K4GeTe4 (space group No. 218), temperature: 300 by Boltzmann equation in PET-MAD, on a structure that the potential relaxed and DFT didn't → off-diagonal share of the lattice thermal conductivity at room temperature in an MLIP-based BTE calculation 33.68 %, proportion of heat-carrying phonon scattering due to 4-phonon interactions at room temperature (Peierls-Boltzmann equation, machine-learning force field) 8.0 %, phonon mean free path at 50% cumulative lattice thermal conductivity at room temperature (BTE, machine-learning potential) 18.3 nm, aa component of the lattice thermal conductivity tensor at room temperature (phonon Boltzmann equation, ML interatomic potential) 0.45 W m-1 K-1, lattice thermal conductivity κb at room temperature from BTE calculations with an ML potential 0.45 W m-1 K-1, lattice thermal conductivity along [001] at room temperature obtained by solving the BTE with MLIP force constants 0.45 W m-1 K-1
Cs4Mg7In2Sn2Sb12 (space group No. 195), temperature: 300 by Boltzmann equation in PET-MAD, on a structure that the potential relaxed and DFT didn't → off-diagonal share of the lattice thermal conductivity at room temperature in an MLIP-based BTE calculation 60.17 %, proportion of heat-carrying phonon scattering due to 4-phonon interactions at room temperature (Peierls-Boltzmann equation, machine-learning force field) 19.4 %, phonon mean free path at 50% cumulative lattice thermal conductivity at room temperature (BTE, machine-learning potential) 2.1 nm, aa component of the lattice thermal conductivity tensor at room temperature (phonon Boltzmann equation, ML interatomic potential) 0.20 W m-1 K-1, lattice thermal conductivity κb at room temperature from BTE calculations with an ML potential 0.20 W m-1 K-1, lattice thermal conductivity along [001] at room temperature obtained by solving the BTE with MLIP force constants 0.20 W m-1 K-1
Ag4Ni2Te2O9 (space group No. 1), temperature: 300 by Boltzmann equation in PET-OMat, on a structure that the potential relaxed and DFT didn't → off-diagonal share of the lattice thermal conductivity at room temperature in an MLIP-based BTE calculation 15.14 %, proportion of heat-carrying phonon scattering due to 4-phonon interactions at room temperature (Peierls-Boltzmann equation, machine-learning force field) 12.9 %, phonon mean free path at 50% cumulative lattice thermal conductivity at room temperature (BTE, machine-learning potential) 8.7 nm, aa component of the lattice thermal conductivity tensor at room temperature (phonon Boltzmann equation, ML interatomic potential) 1.99 W m-1 K-1, lattice thermal conductivity κb at room temperature from BTE calculations with an ML potential 2.05 W m-1 K-1, lattice thermal conductivity along [001] at room temperature obtained by solving the BTE with MLIP force constants 0.73 W m-1 K-1
NiPd4O5 (space group No. 15), temperature: 300 by Boltzmann equation in PET-OMat, on a structure that the potential relaxed and DFT didn't → off-diagonal share of the lattice thermal conductivity at room temperature in an MLIP-based BTE calculation 1.27 %, proportion of heat-carrying phonon scattering due to 4-phonon interactions at room temperature (Peierls-Boltzmann equation, machine-learning force field) 11.5 %, phonon mean free path at 50% cumulative lattice thermal conductivity at room temperature (BTE, machine-learning potential) 153.6 nm, aa component of the lattice thermal conductivity tensor at room temperature (phonon Boltzmann equation, ML interatomic potential) 40.52 W m-1 K-1, lattice thermal conductivity κb at room temperature from BTE calculations with an ML potential 38.05 W m-1 K-1, lattice thermal conductivity along [001] at room temperature obtained by solving the BTE with MLIP force constants 39.82 W m-1 K-1